Simulation summary

Experiment gives the interface of InP with CdS a valence band offset of 0.77 eV (InP's edge is the higher, (110) face, crystalline CdS on InP(110), photoemission).
Task: estimate the r²SCAN+rVV10 with dielectric-dependent hybrid r²SCAN band edges result for F-43m CdS(100) on F-43m InP(100), fit 2.
Answer: valence offset (film less substrate) -0.83 eV

Task: estimate the r²SCAN+rVV10 with HSE06 band edges result for a Pd (111) coating on Pb-ended PbTiO₃ (100).
Answer: electron barrier 1.90 eV

Task: estimate the r²SCAN+rVV10 result for Im-3m Cs(100) on F-43m InP(110).
Answer: shortest distance across 3.37 Å and interface dipole -2.18 eV

Q: What does r²SCAN+rVV10 give for F-43m CdS(110) on Fm-3m K2Pt(110)?
A: The work of separation is 0.76 J/m², the shortest distance across is 2.62 Å and the interface dipole is 1.76 eV.

Task: estimate the HSE06 with spin–orbit coupling result for the Al₀.₃₇₅Ga₀.₆₂₅P₀.₆₂₅Sb₀.₃₇₅/MgSSe (Se fraction 0.375) interface grown on AlAs(110).
Answer: hole barrier from the first layer into the second 2.351 eV, calculated first layer's gap 1.444 eV and calculated second layer's gap 3.942 eV

Q: What does r²SCAN+rVV10 give for trigonal BaMg₂As₂ (0001) with an orthorhombic LaYO₃ (110) overlayer?
A: The work of separation is 1.31 J/m², the shortest distance across is 1.92 Å and the interface dipole is -1.56 eV.

Task: estimate the r2SCAN result for phosphorus sitting on germanium or silicon sites where the SiO₂ layer meets the underlying Si₀.₅Ge₀.₅(001) (1.62×10¹⁴ per cm²) (remark: energies inside the oxide are probably several eV too high; an idealized interface; this method failed its lab check).
Answer: energy relative to the main interface site (in place of Si, in the interior of Si0.5Ge0.5) 0.34 eV, energy relative to the main interface site (in place of Ge, in the interior of Si0.5Ge0.5) 0.25 eV, energy relative to the main interface site (in place of Ge, in the sixth atomic layer of Si0.5Ge0.5) 0.26 eV, energy relative to the main interface site (in place of Ge, in the third atomic layer of Si0.5Ge0.5) 0.32 eV, energy relative to the main interface site (in place of Ge, in the second atomic layer of Si0.5Ge0.5) 0.00 eV and energy relative to the main interface site (in place of Si, in the second atomic layer of Si0.5Ge0.5) 0.18 eV

Q: What does r²SCAN+rVV10 with HSE06 band edges give for cubic ScSb (100) on a spinel MgSc₂S₄ (110) substrate (remark: this method failed a lab check: a barrier's change between two metals on one substrate)?
A: The electron barrier is 0.22 eV and the hole barrier is 2.39 eV.

Q: What does r2SCAN give for Ge occupying the Si site at the junction of C49 TiSi₂(010) with Si(001) (1.69×10¹⁴ per cm²) (remark: the contact is strongly strained; an idealized interface; this method failed its lab check)?
A: The energy relative to the main interface site (in place of Si, in the interior of Si) is 0.15 eV, the energy relative to the main interface site (in place of Si, in the sixth atomic layer of Si) is 0.15 eV, the energy relative to the main interface site (in place of Si, in the third atomic layer of Si) is 0.12 eV, the energy relative to the main interface site (in place of Si, in the second atomic layer of Si) is 0.11 eV, the energy relative to the main interface site (in place of Si, in the first atomic layer of Si) is 0.14 eV and the energy relative to the main interface site (in place of Si, in the first atomic layer of C49-TiSi2) is 0.00 eV.

Task: estimate the r²SCAN with HSE06 band edges result for crystalline Rh₃Mo deposited on a-Al₂O₃ (remark: a learned potential made the glass; doubtful).
Answer: hole barrier 3.635 eV

Q: What does r²SCAN+rVV10 with HSE06 band edges give for orthorhombic K₂Se₃ (110) on a cubic PbSe (111) substrate?
A: The valence offset (film less substrate) is -0.90 eV.

Q: What does a dielectric-dependent hybrid with spin–orbit coupling give for the NaNbO₃/KNbO₃ interface grown on NaNbO₃(001) (remark: this method failed a lab check: barrier for electrons)?
A: The electron barrier from the first layer into the second is -0.453 eV.

Task: estimate the r²SCAN+rVV10 result for orthorhombic GeSe (001) with a tetragonal Si₃Ge (112) [diamond structure (110)] overlayer.
Answer: work of separation 1.26 J/m², shortest distance across 2.34 Å and interface dipole 0.70 eV

Task: estimate the r²SCAN with HSE06 band edges result for Ga on 6H-SiC(0001) (remark: this method failed its lab check).
Answer: electron barrier 1.09 eV and hole barrier 1.82 eV

Q: What does r²SCAN+rVV10 with HSE06 band edges give for cubic CdTe (110) on a cubic ZrO₂ (110) substrate?
A: The valence offset (film less substrate) is 2.59 eV and the conduction offset (film less substrate) is -1.11 eV.

Q: What does r²SCAN with HSE06 band edges give for c-BN (001) contacted by CoAl (remark: this method failed its lab check)?
A: The electron barrier is 2.66 eV and the hole barrier is 3.13 eV.

Task: estimate the r²SCAN+rVV10 result for Ru(0001) on HfO2(001) (tetragonal zirconia structure).
Answer: spacing 1.81 Å

Q: What does r²SCAN+rVV10 give for cubic LaAlO₃ (110) with an orthorhombic GeSe (001) overlayer?
A: The work of separation is 0.71 J/m², the shortest distance across is 1.87 Å and the interface dipole is 0.18 eV.

Q: What does r²SCAN with HSE06 band edges give for largely disordered AlZn deposited on a-HfO₂, with 2 interfacial O atoms per nm² (remark: a learned potential made the glass; doubtful)?
A: The hole barrier is 4.326 eV.

Q: What does r²SCAN+rVV10 give for the Ru (0001)/single-layer GaSe contact?
A: The unrelaxed work of separation is 1.176 J/m², the spacing is 2.351 Å, the work function of the contact is 5.069 eV and the change of vacuum level on adding the sheet is -0.818 eV.

Q: What does r2SCAN give for Nb4N5 on 3C-SiC(110)?
A: The interface energy is 2.40 J/m².

Task: estimate the r2SCAN result for Ir in Ag at 550 K.
Answer: free energy of segregation to grain boundaries 0.001 eV, segregation energy at the deepest site -0.012 eV and volume added per dissolved atom -4.497 Å³

Q: What does HSE06 with r²SCAN's spin-orbit shift give for the Mo₀.₇₅W₀.₂₅Te₂/PtSe₂ vdW heterojunction?
A: The calculated lower sheet's gap is 1.741 eV and the calculated upper sheet's gap is 1.328 eV.

Q: What does r²SCAN with hybrid band edges give for 4H-SiC with an a-Al₀.₈Ta₀.₂O₁.₀₃N₀.₄₄ overlayer (remark: a learned potential made the glass)?
A: The hole barrier is 1.588 eV.